Relaxed structures from a DFT study of W on Si's site at the Si core of the basal 90° Shockley partial in SiC (P63mc)

They can include metastable forms and reference structures, such as a clean host or a free molecule. Learned potentials proposed many of the starting structures, and made any amorphous part.

The defect in the dipole's cell (C448Si447W), relaxed in r2SCAN with forces of up to 0.18 eV/Å left:
896
Lattice="19.5527 -20.1928 -1.5565 17.7566 20.1928 1.5522 0 0 12.3107" pbc="T T T"
Si 8.975 -2.386 -0.185
C 8.89 -5.503 -0.063
C 17.58 -17.965 -0.012
Si 19.37 -17.342 -0.007
C 19.455 -15.449 -0.009
Si 15.938 -14.795 -0.01
Si 21.243 -14.824 -0.01
C 15.97 -12.904 -0.011
C 21.284 -12.921 -0.012
Si 14.206 -12.274 -0.012
Si 19.512 -12.288 -0.011
Si 24.853 -12.311 -0.019
C 14.205 -10.4 -0.013
C 19.521 -10.395 -0.011
C 24.866 -10.4 -0.014
Si 12.43 -9.789 -0.015
Si 17.743 -9.765 -0.011
Si 23.085 -9.756 -0.012
Si 28.434 -9.765 -0.016
C 12.412 -7.915 -0.019
C 17.722 -7.872 -0.01
C 23.077 -7.845 -0.009
C 28.444 -7.837 -0.009
Si 8.884 -7.352 -0.036
Si 14.172 -7.282 -0.012
Si 19.491 -7.24 -0.009
Si 24.86 -7.2 -0.009
Si 30.238 -7.213 -0.014
C 14.131 -5.405 -0.009
C 19.438 -5.35 -0.008
C 24.832 -5.287 -0.004
C 30.266 -5.3 -0.015
Si 10.645 -4.886 -0.019
Si 5.409 -4.811 -0.021
Si 15.875 -4.748 -0.006
Si 21.203 -4.706 -0.009
Si 32.085 -4.694 -0.009
Si 26.624 -4.625 0.029
C 10.653 -3.055 -0.009
C 5.491 -2.925 -0.018
C 15.775 -2.856 0.001
C 21.087 -2.81 -0.011
C 32.169 -2.79 -0.012
Si 13.989 -2.254 0.003
Si 3.79 -2.238 0.011
Si 19.266 -2.197 -0.005
Si 24.653 -2.111 0.011
Si 30.385 -2.115 -0.019
C 13.785 -0.366 0.028
C 19.053 -0.312 -0.002
C 36.009 -0.303 -0.004
C 26.576 -2.691 0.087
C 4.055 -0.345 0.072
Si 5.932 0.243 0.123
Si 11.991 0.228 0.071
Si 27.173 0.541 0.418
Si 9.406 0.204 1.202
C 8.072 -3.027 1.363
Si 25.072 0.544 1.421
C 8.968 2.095 1.413
C 20.233 -17.98 1.534
C 22.12 -15.466 1.53
C 16.807 -15.431 1.528
Si 23.92 -14.852 1.522
Si 18.585 -14.808 1.528
C 13.326 -12.88 1.528
C 18.624 -12.911 1.527
C 23.954 -12.94 1.522
Si 16.857 -12.28 1.527
Si 22.179 -12.296 1.526
C 11.55 -10.407 1.525
C 16.861 -10.397 1.527
C 22.191 -10.395 1.527
C 27.54 -10.412 1.523
Si 9.773 -9.804 1.522
Si 15.085 -9.775 1.526
Si 20.409 -9.762 1.528
Si 25.761 -9.757 1.525
C 9.765 -7.94 1.51
C 15.064 -7.892 1.525
C 20.392 -7.861 1.529
C 25.763 -7.834 1.529
Si 11.53 -7.324 1.525
Si 16.825 -7.256 1.529
Si 22.168 -7.226 1.529
Si 27.551 -7.193 1.534
C 6.257 -5.455 1.516
C 11.51 -5.463 1.529
C 16.774 -5.37 1.532
C 22.12 -5.33 1.531
C 27.56 -5.274 1.545
Si 8.03 -4.876 1.457
Si 13.242 -4.786 1.529
Si 18.528 -4.725 1.532
Si 23.894 -4.676 1.532
Si 29.388 -4.661 1.535
C 2.889 -2.87 1.542
C 13.168 -2.896 1.542
C 18.414 -2.832 1.535
C 23.778 -2.781 1.531
C 29.459 -2.765 1.538
Si 6.373 -2.358 1.526
Si 11.396 -2.311 1.526
Si 16.611 -2.216 1.542
Si 21.939 -2.174 1.531
Si 33.12 -2.175 1.531
C 21.688 -0.292 1.529
C 33.362 -0.282 1.507
Si 19.891 0.329 1.54
Si 35.162 0.336 1.528
Si 29.936 0.392 1.531
C 14.382 2.177 1.55
C 19.721 2.221 1.542
Si 5.182 2.796 1.545
Si 10.752 2.756 1.515
Si 16.153 2.821 1.546
Si 21.463 2.868 1.54
Si 31.857 2.894 1.546
C 5.249 4.697 1.536
C 10.688 4.659 1.531
C 16.067 4.712 1.542
C 21.393 4.752 1.544
C 31.92 4.78 1.544
Si 7.056 5.306 1.509
Si 12.469 5.314 1.539
Si 17.837 5.356 1.542
Si 23.143 5.409 1.549
Si 28.424 5.462 1.546
C 7.078 7.228 1.527
C 12.444 7.225 1.541
C 17.798 7.251 1.543
C 23.117 7.287 1.545
C 28.425 7.326 1.542
Si 10.655 7.851 1.538
Si 16.013 7.869 1.543
Si 21.34 7.89 1.543
Si 26.651 7.92 1.546
C 10.659 9.769 1.542
C 16.007 9.764 1.544
C 21.328 9.767 1.542
C 26.644 9.78 1.537
Si 14.23 10.4 1.544
Si 19.558 10.397 1.543
Si 24.867 10.386 1.539
C 14.253 12.307 1.548
C 19.572 12.288 1.545
C 24.866 12.253 1.535
Si 16.041 12.929 1.547
Si 21.347 12.9 1.542
C 21.389 14.782 1.543
Si 27.668 -2.096 1.606
C 11.156 -0.421 1.592
C 1.344 -0.317 1.552
C 16.392 -0.331 1.559
Si 3.152 0.303 1.569
Si 14.57 0.285 1.583
C 3.353 2.194 1.552
C 30.082 2.287 1.562
C 24.901 2.396 1.553
Si 26.655 2.999 1.6
C 26.661 4.853 1.572
C 16.097 14.823 1.55
Si 17.892 15.45 1.55
C 18.005 17.346 1.556
Si 16.256 17.994 1.554
C 6.745 -0.522 1.759
C 28.17 -0.244 1.756
C 8.277 -0.527 2.472
Si 8.809 -2.357 2.906
Si 8.883 -7.338 3.045
C 8.879 -5.478 3.02
Si 10.618 -4.831 3.049
Si 24.678 -2.12 3.041
C 24.387 -0.238 3.001
C 30.821 -0.248 3.028
Si 22.544 0.361 3.049
Si 7.941 2.718 2.972
C 7.954 4.641 3.026
C 17.577 -17.963 3.067
Si 19.368 -17.34 3.07
C 19.453 -15.447 3.068
Si 15.951 -14.78 3.068
Si 21.241 -14.822 3.067
C 15.978 -12.895 3.068
C 21.283 -12.92 3.065
Si 14.209 -12.275 3.068
Si 19.512 -12.287 3.066
Si 24.855 -12.313 3.058
C 14.207 -10.402 3.066
C 19.521 -10.395 3.067
C 24.867 -10.401 3.064
Si 12.432 -9.793 3.064
Si 17.742 -9.766 3.067
Si 23.085 -9.758 3.066
Si 28.434 -9.764 3.064
C 12.419 -7.925 3.059
C 17.721 -7.873 3.068
C 23.077 -7.846 3.068
C 28.444 -7.837 3.073
Si 14.174 -7.283 3.063
Si 19.49 -7.241 3.068
Si 24.859 -7.202 3.068
Si 30.237 -7.21 3.077
C 14.134 -5.405 3.064
C 19.436 -5.351 3.071
C 24.832 -5.291 3.068
C 30.264 -5.292 3.087
Si 5.409 -4.817 3.065
Si 15.875 -4.746 3.071
Si 21.2 -4.708 3.07
Si 32.09 -4.699 3.076
Si 26.622 -4.626 3.071
C 5.496 -2.939 3.073
C 10.575 -2.936 3.056
C 15.771 -2.852 3.078
C 21.081 -2.815 3.071
C 32.184 -2.803 3.082
C 26.569 -2.693 3.068
Si 3.785 -2.247 3.082
Si 13.98 -2.248 3.086
Si 19.264 -2.198 3.075
Si 30.414 -2.111 3.075
C 13.7 -0.366 3.14
C 3.972 -0.349 3.111
C 19.048 -0.314 3.075
C 36.003 -0.302 3.078
Si 5.765 0.24 3.147
Si 0.504 0.322 3.095
Si 17.247 0.312 3.087
Si 32.566 0.361 3.058
C 6.068 2.131 3.068
C 11.662 2.119 3.086
C 17.069 2.204 3.082
C 22.348 2.249 3.081
C 32.712 2.256 3.078
C 27.526 2.38 3.142
Si 2.487 2.83 3.094
Si 13.453 2.782 3.09
Si 18.823 2.844 3.079
Si 24.062 2.938 3.099
Si 34.486 2.872 3.078
Si 29.278 3.002 3.091
C 13.377 4.68 3.08
C 18.739 4.731 3.08
C 24.026 4.808 3.099
C 29.298 4.854 3.082
Si 9.759 5.277 3.065
Si 15.157 5.335 3.082
Si 20.498 5.376 3.082
Si 31.07 5.438 3.082
Si 25.778 5.453 3.102
C 9.758 7.206 3.075
C 15.122 7.238 3.082
C 20.462 7.264 3.082
C 25.767 7.318 3.088
Si 7.978 7.861 3.07
Si 13.334 7.859 3.082
Si 18.682 7.879 3.081
Si 23.992 7.908 3.084
Si 29.31 7.922 3.081
C 13.333 9.765 3.083
C 18.672 9.766 3.082
C 23.982 9.774 3.079
Si 11.554 10.415 3.082
Si 16.899 10.399 3.083
Si 22.21 10.393 3.08
C 11.571 12.338 3.087
C 16.919 12.297 3.085
C 22.217 12.273 3.08
Si 13.368 12.948 3.086
Si 18.7 12.919 3.084
Si 23.99 12.87 3.073
C 13.414 14.848 3.088
C 18.754 14.808 3.087
Si 20.539 15.428 3.085
Si 15.224 15.466 3.089
C 15.33 17.365 3.092
Si 18.911 17.98 3.096
Si 11.821 0.219 3.187
Si 27.88 0.569 3.441
Si 8.339 0.213 4.294
C 8.058 -3.006 4.496
Si 29.973 0.544 4.485
C 8.796 2.081 4.503
C 20.23 -17.978 4.609
Si 22.037 -17.359 4.612
C 22.119 -15.464 4.604
C 16.807 -15.432 4.607
Si 23.919 -14.85 4.597
Si 18.585 -14.808 4.608
C 13.324 -12.885 4.606
C 18.624 -12.911 4.606
C 23.953 -12.939 4.597
Si 16.858 -12.278 4.607
Si 22.178 -12.296 4.603
C 11.55 -10.408 4.603
C 16.861 -10.395 4.606
C 22.191 -10.395 4.604
C 27.539 -10.413 4.599
Si 9.774 -9.806 4.598
Si 15.085 -9.773 4.605
Si 20.409 -9.761 4.606
Si 25.761 -9.757 4.603
C 9.766 -7.943 4.583
C 15.063 -7.889 4.604
C 20.393 -7.86 4.607
C 25.761 -7.833 4.607
Si 11.529 -7.321 4.589
Si 16.825 -7.255 4.606
Si 22.17 -7.224 4.607
Si 27.546 -7.186 4.61
C 6.258 -5.461 4.597
C 11.508 -5.457 4.582
C 16.773 -5.37 4.609
C 22.125 -5.326 4.608
C 27.536 -5.254 4.619
Si 8.021 -4.867 4.556
Si 13.249 -4.797 4.604
Si 18.527 -4.726 4.61
Si 23.903 -4.671 4.606
Si 29.34 -4.608 4.611
C 2.891 -2.865 4.622
C 13.182 -2.917 4.613
C 18.413 -2.833 4.614
C 23.808 -2.766 4.598
C 29.334 -2.628 4.61
Si 11.416 -2.364 4.626
Si 6.377 -2.298 4.609
Si 16.612 -2.217 4.617
Si 21.95 -2.172 4.604
Si 33.13 -2.174 4.612
C 1.359 -0.317 4.644
C 16.406 -0.331 4.625
C 21.699 -0.292 4.587
C 33.366 -0.282 4.611
Si 14.596 0.287 4.641
Si 19.893 0.329 4.606
Si 35.162 0.338 4.62
Si 25.099 0.393 4.586
C 3.367 2.189 4.636
C 14.397 2.18 4.623
C 19.717 2.221 4.617
C 24.953 2.29 4.626
C 30.143 2.396 4.619
Si 10.683 2.683 4.599
Si 5.202 2.782 4.629
Si 16.16 2.824 4.621
Si 21.458 2.867 4.617
Si 31.894 2.94 4.618
C 10.655 4.618 4.61
C 5.256 4.687 4.616
C 16.071 4.714 4.62
C 21.391 4.753 4.62
C 26.659 4.843 4.641
C 31.941 4.812 4.619
Si 7.063 5.293 4.588
Si 12.452 5.294 4.616
Si 17.839 5.357 4.62
Si 23.137 5.421 4.626
Si 28.424 5.455 4.628
C 7.08 7.22 4.604
C 12.436 7.214 4.618
C 17.799 7.252 4.62
C 23.113 7.295 4.623
C 28.425 7.322 4.621
Si 10.653 7.852 4.615
Si 16.014 7.87 4.62
Si 21.338 7.893 4.621
Si 26.651 7.921 4.623
C 10.658 9.769 4.619
C 16.008 9.765 4.621
C 21.327 9.769 4.62
C 26.644 9.78 4.614
Si 14.231 10.403 4.621
Si 19.556 10.398 4.621
Si 24.868 10.388 4.616
C 14.253 12.31 4.624
C 19.571 12.288 4.623
C 24.867 12.258 4.612
Si 16.041 12.93 4.624
Si 21.346 12.899 4.62
C 16.097 14.824 4.627
C 21.389 14.78 4.622
Si 17.893 15.451 4.627
C 18.005 17.349 4.634
Si 16.254 17.995 4.632
Si 27.375 -2.071 4.658
C 6.594 -0.403 4.689
C 26.86 -0.237 4.75
Si 3.179 0.298 4.669
Si 26.664 2.986 4.659
C 11.025 -0.534 4.836
C 9.483 -0.555 5.513
Si 8.975 -2.386 5.971
C 17.577 -17.964 6.145
Si 19.369 -17.342 6.149
C 19.455 -15.448 6.147
Si 15.943 -14.788 6.145
Si 21.243 -14.824 6.145
C 15.974 -12.9 6.144
C 21.284 -12.921 6.143
Si 14.207 -12.273 6.145
Si 19.513 -12.287 6.145
Si 24.853 -12.312 6.136
C 14.206 -10.399 6.143
C 19.521 -10.395 6.145
C 24.865 -10.4 6.141
Si 12.43 -9.789 6.141
Si 17.743 -9.764 6.145
Si 23.083 -9.758 6.144
Si 28.434 -9.765 6.139
C 12.412 -7.915 6.136
C 17.722 -7.872 6.145
C 23.075 -7.848 6.146
C 28.443 -7.836 6.145
Si 8.884 -7.352 6.12
Si 14.172 -7.282 6.143
Si 19.491 -7.24 6.146
Si 24.856 -7.205 6.146
Si 30.237 -7.211 6.138
C 8.89 -5.503 6.092
C 14.131 -5.405 6.147
C 19.438 -5.35 6.148
C 30.263 -5.295 6.134
Si 10.645 -4.886 6.136
Si 5.409 -4.811 6.134
Si 15.875 -4.748 6.149
Si 21.203 -4.706 6.147
Si 32.083 -4.691 6.145
C 10.653 -3.055 6.146
C 5.491 -2.925 6.137
C 21.088 -2.81 6.146
C 32.163 -2.785 6.14
Si 30.376 -2.104 6.134
C 24.257 -0.257 6.117
C 30.659 -0.21 6.088
Si 22.498 0.354 6.138
Si 32.505 0.375 6.128
C 11.689 2.12 6.142
Si 7.952 2.722 6.091
Si 24.06 2.936 6.149
C 7.958 4.644 6.126
Si 9.759 5.281 6.145
Si 7.978 7.86 6.147
C 24.826 -5.295 6.151
Si 26.614 -4.64 6.173
C 15.775 -2.857 6.157
C 26.55 -2.716 6.217
Si 13.989 -2.254 6.159
Si 3.79 -2.238 6.167
Si 19.267 -2.197 6.151
Si 24.642 -2.121 6.165
C 13.785 -0.366 6.183
C 4.055 -0.345 6.228
C 19.056 -0.312 6.154
C 36.007 -0.303 6.156
Si 11.991 0.228 6.226
Si 0.497 0.323 6.171
Si 17.241 0.311 6.167
C 6.099 2.14 6.184
C 17.067 2.204 6.163
C 22.342 2.248 6.151
C 32.705 2.26 6.155
C 27.512 2.368 6.208
Si 13.465 2.794 6.153
Si 18.823 2.842 6.159
Si 34.485 2.87 6.159
Si 29.275 2.967 6.166
C 13.382 4.687 6.156
C 18.74 4.729 6.159
C 24.026 4.806 6.155
C 29.292 4.832 6.165
Si 15.16 5.338 6.157
Si 20.499 5.375 6.16
Si 31.066 5.431 6.16
Si 25.778 5.457 6.17
C 9.759 7.208 6.152
C 15.124 7.239 6.158
C 20.462 7.263 6.16
C 25.767 7.32 6.162
Si 13.334 7.858 6.156
Si 18.682 7.879 6.16
Si 23.992 7.909 6.161
Si 29.311 7.922 6.16
C 13.334 9.763 6.158
C 18.672 9.766 6.16
C 23.983 9.774 6.156
Si 11.556 10.411 6.159
Si 16.898 10.399 6.161
Si 22.21 10.393 6.158
C 11.576 12.328 6.163
C 16.919 12.298 6.163
C 22.217 12.272 6.158
Si 13.37 12.946 6.165
Si 18.7 12.919 6.162
Si 23.991 12.867 6.153
C 13.419 14.846 6.169
C 18.754 14.81 6.165
Si 20.54 15.431 6.164
Si 15.226 15.465 6.167
C 15.336 17.363 6.171
Si 18.913 17.98 6.177
Si 5.932 0.243 6.279
Si 27.175 0.548 6.428
Si 9.406 0.204 7.357
C 8.072 -3.027 7.518
Si 8.03 -4.876 7.612
C 28.186 -0.354 7.636
Si 25.099 0.538 7.591
C 8.968 2.095 7.568
C 20.231 -17.98 7.69
C 22.119 -15.466 7.686
C 16.806 -15.431 7.684
Si 23.92 -14.852 7.678
Si 18.584 -14.808 7.684
C 13.328 -12.881 7.683
C 18.624 -12.911 7.683
C 23.954 -12.94 7.677
Si 16.857 -12.28 7.683
Si 22.179 -12.296 7.682
C 11.55 -10.409 7.681
C 16.861 -10.396 7.683
C 22.191 -10.395 7.683
C 27.54 -10.412 7.678
Si 9.774 -9.806 7.678
Si 15.085 -9.775 7.683
Si 20.409 -9.762 7.684
Si 25.761 -9.758 7.68
C 9.765 -7.941 7.666
C 15.064 -7.892 7.681
C 20.392 -7.861 7.685
C 25.762 -7.835 7.685
Si 11.53 -7.324 7.681
Si 16.825 -7.256 7.684
Si 22.168 -7.226 7.685
Si 27.55 -7.194 7.689
C 6.257 -5.455 7.671
C 11.51 -5.463 7.684
C 16.774 -5.37 7.687
C 22.121 -5.33 7.687
C 27.558 -5.274 7.698
Si 13.242 -4.787 7.685
Si 18.528 -4.725 7.688
Si 23.895 -4.677 7.689
Si 29.392 -4.672 7.69
C 2.889 -2.87 7.698
C 13.168 -2.896 7.697
C 18.414 -2.832 7.69
C 23.781 -2.78 7.693
C 29.459 -2.782 7.69
Si 6.373 -2.358 7.682
Si 11.396 -2.311 7.681
Si 16.611 -2.216 7.697
Si 21.941 -2.174 7.69
Si 27.648 -2.16 7.698
Si 33.114 -2.174 7.686
C 11.156 -0.421 7.748
C 1.344 -0.316 7.709
C 16.392 -0.331 7.714
C 21.695 -0.292 7.689
C 33.349 -0.28 7.669
Si 3.152 0.303 7.725
Si 14.57 0.285 7.738
Si 19.894 0.329 7.696
Si 35.156 0.338 7.688
Si 29.959 0.447 7.687
C 3.353 2.194 7.708
C 14.382 2.177 7.705
C 19.724 2.221 7.697
C 30.101 2.324 7.692
C 24.906 2.386 7.699
Si 5.181 2.796 7.7
Si 10.752 2.756 7.671
Si 16.153 2.821 7.701
Si 21.467 2.867 7.695
Si 31.868 2.913 7.694
Si 26.642 3.026 7.725
C 5.249 4.697 7.691
C 10.688 4.659 7.686
C 16.067 4.712 7.698
C 21.395 4.752 7.699
C 31.929 4.793 7.698
C 26.66 4.869 7.713
Si 7.056 5.306 7.664
Si 12.469 5.314 7.695
Si 17.837 5.356 7.697
Si 23.145 5.408 7.703
Si 28.433 5.457 7.709
C 7.077 7.228 7.682
C 12.444 7.225 7.696
C 17.798 7.251 7.698
C 23.118 7.286 7.7
C 28.428 7.324 7.699
Si 10.655 7.851 7.693
Si 16.013 7.869 7.698
Si 21.341 7.89 7.698
Si 26.652 7.918 7.701
C 10.659 9.769 7.697
C 16.007 9.764 7.699
C 21.328 9.767 7.697
C 26.644 9.779 7.692
Si 14.23 10.4 7.699
Si 19.558 10.397 7.699
Si 24.868 10.385 7.694
C 14.253 12.307 7.702
C 19.572 12.288 7.7
C 24.866 12.253 7.69
Si 16.041 12.929 7.703
Si 21.347 12.9 7.698
C 16.097 14.824 7.706
C 21.39 14.782 7.699
Si 17.892 15.45 7.706
C 18.004 17.347 7.712
Si 16.256 17.995 7.71
C 6.745 -0.522 7.915
C 8.277 -0.527 8.627
Si 8.809 -2.357 9.061
Si 7.941 2.718 9.127
C 17.572 -17.964 9.223
Si 19.365 -17.341 9.226
C 19.452 -15.448 9.224
Si 15.947 -14.784 9.224
Si 21.241 -14.823 9.223
C 15.977 -12.898 9.223
C 21.282 -12.92 9.221
Si 14.208 -12.277 9.223
Si 19.511 -12.288 9.223
Si 24.855 -12.313 9.214
C 14.207 -10.403 9.222
C 19.521 -10.395 9.223
C 24.867 -10.401 9.219
Si 12.433 -9.794 9.219
Si 17.742 -9.766 9.223
Si 23.085 -9.757 9.221
Si 28.434 -9.765 9.22
C 12.419 -7.925 9.215
C 17.721 -7.873 9.223
C 23.078 -7.845 9.223
C 28.443 -7.836 9.229
Si 8.883 -7.339 9.2
Si 14.174 -7.283 9.218
Si 19.49 -7.241 9.224
Si 24.861 -7.201 9.224
Si 30.238 -7.215 9.232
C 8.879 -5.479 9.175
C 14.134 -5.406 9.22
C 19.436 -5.351 9.226
C 24.836 -5.288 9.225
C 30.267 -5.303 9.242
Si 5.409 -4.817 9.22
Si 10.618 -4.831 9.205
Si 15.875 -4.746 9.226
Si 21.201 -4.707 9.226
Si 32.09 -4.702 9.231
Si 26.629 -4.627 9.232
C 5.496 -2.94 9.229
C 10.575 -2.936 9.212
C 15.771 -2.853 9.233
C 21.083 -2.815 9.227
C 32.18 -2.807 9.235
C 26.588 -2.68 9.227
Si 3.785 -2.247 9.237
Si 13.98 -2.248 9.241
Si 19.265 -2.198 9.23
Si 24.688 -2.115 9.203
Si 30.406 -2.125 9.233
C 19.047 -0.314 9.229
C 30.788 -0.259 9.186
C 35.999 -0.302 9.235
C 24.401 -0.234 9.171
Si 17.247 0.311 9.241
Si 22.55 0.362 9.211
Si 32.546 0.369 9.219
C 6.068 2.131 9.223
C 11.662 2.119 9.242
C 17.07 2.205 9.237
C 22.352 2.249 9.236
C 32.702 2.261 9.234
Si 2.487 2.83 9.249
Si 13.453 2.782 9.245
Si 18.824 2.844 9.234
Si 34.481 2.873 9.235
C 7.954 4.641 9.182
C 13.377 4.68 9.236
C 18.74 4.731 9.235
C 29.309 4.835 9.238
Si 9.759 5.277 9.22
Si 15.157 5.335 9.237
Si 20.499 5.376 9.237
Si 31.069 5.434 9.237
C 9.758 7.206 9.23
C 15.122 7.238 9.237
C 20.462 7.264 9.237
C 25.769 7.315 9.244
Si 7.978 7.861 9.225
Si 13.333 7.859 9.237
Si 18.683 7.879 9.236
Si 23.994 7.907 9.239
Si 29.312 7.919 9.237
C 13.333 9.765 9.238
C 18.672 9.766 9.237
C 23.983 9.772 9.234
Si 11.554 10.415 9.236
Si 16.899 10.399 9.238
Si 22.211 10.392 9.236
C 11.57 12.338 9.24
C 16.919 12.297 9.24
C 22.217 12.272 9.235
Si 13.368 12.948 9.24
Si 18.7 12.919 9.24
Si 23.991 12.87 9.229
C 13.413 14.848 9.241
C 18.754 14.808 9.243
Si 20.539 15.428 9.241
Si 15.222 15.467 9.244
C 15.327 17.366 9.246
C 13.7 -0.366 9.295
C 3.973 -0.35 9.267
Si 5.766 0.24 9.302
Si 11.821 0.219 9.343
Si 0.503 0.321 9.251
C 27.498 2.455 9.272
Si 24.068 2.936 9.254
Si 29.271 2.948 9.254
C 24.03 4.805 9.252
Si 25.782 5.449 9.258
Si 18.911 17.98 9.252
W 27.835 0.466 9.393
Si 8.339 0.213 10.449
C 9.766 -7.943 10.739
Si 11.529 -7.322 10.744
C 11.508 -5.457 10.737
Si 8.021 -4.867 10.711
C 8.058 -3.006 10.651
C 21.692 -0.291 10.74
Si 29.907 0.516 10.655
C 8.796 2.081 10.658
Si 7.063 5.293 10.744
C 20.23 -17.978 10.764
Si 22.037 -17.359 10.767
C 22.119 -15.464 10.76
C 16.804 -15.435 10.763
Si 23.919 -14.85 10.753
Si 18.583 -14.81 10.764
C 13.323 -12.889 10.762
C 18.623 -12.913 10.762
C 23.953 -12.939 10.753
Si 16.856 -12.281 10.762
Si 22.178 -12.296 10.758
C 11.55 -10.41 10.758
C 16.86 -10.397 10.762
C 22.192 -10.394 10.76
C 27.539 -10.413 10.755
Si 9.774 -9.807 10.752
Si 15.085 -9.774 10.76
Si 20.41 -9.76 10.761
Si 25.761 -9.756 10.758
C 15.063 -7.89 10.759
C 20.395 -7.859 10.763
C 25.762 -7.833 10.763
Si 16.825 -7.255 10.762
Si 22.171 -7.222 10.763
Si 27.547 -7.185 10.768
C 6.258 -5.461 10.752
C 16.773 -5.37 10.764
C 22.128 -5.324 10.764
C 27.54 -5.252 10.78
Si 13.249 -4.797 10.759
Si 18.527 -4.726 10.765
Si 23.907 -4.668 10.763
Si 29.348 -4.622 10.77
C 2.891 -2.865 10.777
C 13.182 -2.917 10.769
C 18.412 -2.833 10.768
C 23.815 -2.764 10.756
C 29.353 -2.661 10.772
Si 11.415 -2.364 10.782
Si 6.377 -2.299 10.764
Si 16.612 -2.217 10.772
Si 21.952 -2.171 10.759
Si 33.126 -2.176 10.766
Si 27.421 -2.074 10.83
C 6.594 -0.403 10.844
C 1.359 -0.317 10.798
C 16.405 -0.331 10.779
C 33.354 -0.282 10.765
Si 3.179 0.298 10.824
Si 14.595 0.287 10.796
Si 19.891 0.329 10.759
Si 35.155 0.338 10.775
Si 25.118 0.406 10.763
C 3.367 2.188 10.791
C 14.397 2.18 10.778
C 19.718 2.221 10.772
C 24.943 2.296 10.791
C 30.133 2.374 10.798
Si 10.683 2.683 10.754
Si 5.202 2.782 10.784
Si 16.161 2.825 10.776
Si 21.46 2.868 10.772
Si 31.882 2.931 10.782
Si 26.656 2.978 10.836
C 10.655 4.618 10.766
C 5.256 4.687 10.771
C 16.072 4.714 10.775
C 21.392 4.753 10.775
C 26.661 4.838 10.801
C 31.938 4.805 10.776
Si 12.452 5.294 10.772
Si 17.84 5.357 10.775
Si 23.139 5.42 10.78
Si 28.432 5.441 10.779
C 7.08 7.22 10.76
C 12.436 7.214 10.773
C 17.799 7.252 10.775
C 23.114 7.293 10.777
C 28.427 7.314 10.777
Si 10.653 7.852 10.77
Si 16.014 7.87 10.775
Si 21.339 7.892 10.776
Si 26.653 7.915 10.779
C 10.659 9.769 10.774
C 16.007 9.765 10.776
C 21.327 9.769 10.775
C 26.644 9.776 10.77
Si 14.23 10.403 10.776
Si 19.557 10.398 10.776
Si 24.869 10.386 10.771
C 14.252 12.31 10.779
C 19.571 12.287 10.778
C 24.868 12.256 10.767
Si 16.041 12.93 10.779
Si 21.346 12.899 10.776
C 16.096 14.825 10.782
C 21.389 14.78 10.777
Si 17.892 15.452 10.782
C 18.003 17.35 10.789
Si 16.252 17.995 10.787
C 11.025 -0.534 10.992
C 26.907 -0.233 11.042
C 9.483 -0.555 11.668
C 30.648 -0.226 12.248
Si 7.953 2.722 12.246
C 24.241 -0.254 12.268
Si 0.498 0.323 12.324
Si 17.24 0.311 12.322
Si 22.491 0.355 12.287
Si 32.493 0.368 12.287
C 6.099 2.14 12.34
C 11.689 2.12 12.297
C 17.067 2.204 12.318
C 22.34 2.249 12.308
C 32.699 2.253 12.315
Si 13.465 2.794 12.308
Si 18.823 2.842 12.314
Si 24.056 2.942 12.312
Si 29.265 2.948 12.337
Si 34.48 2.867 12.316
C 7.958 4.644 12.281
C 13.382 4.687 12.311
C 18.74 4.73 12.314
C 24.025 4.809 12.313
C 29.29 4.821 12.325
Si 9.759 5.281 12.3
Si 15.16 5.338 12.312
Si 20.499 5.375 12.315
Si 25.781 5.448 12.334
Si 31.061 5.424 12.315
C 9.759 7.208 12.308
C 15.124 7.239 12.313
C 20.462 7.264 12.315
C 25.769 7.314 12.32
Si 7.978 7.86 12.302
Si 13.335 7.857 12.311
Si 18.682 7.879 12.315
Si 23.993 7.906 12.316
Si 29.31 7.92 12.313
C 13.335 9.762 12.314
C 18.672 9.766 12.315
C 23.983 9.772 12.311
Si 11.557 10.41 12.315
Si 16.898 10.399 12.316
Si 22.211 10.392 12.313
C 11.577 12.326 12.32
C 16.919 12.298 12.318
C 22.217 12.271 12.313
Si 13.37 12.945 12.32
Si 18.7 12.919 12.317
Si 23.991 12.867 12.308
C 13.419 14.844 12.324
C 18.754 14.81 12.32
Si 20.539 15.431 12.319
Si 15.225 15.465 12.323
C 15.334 17.364 12.326
Si 18.913 17.98 12.331
C 27.506 2.359 12.387
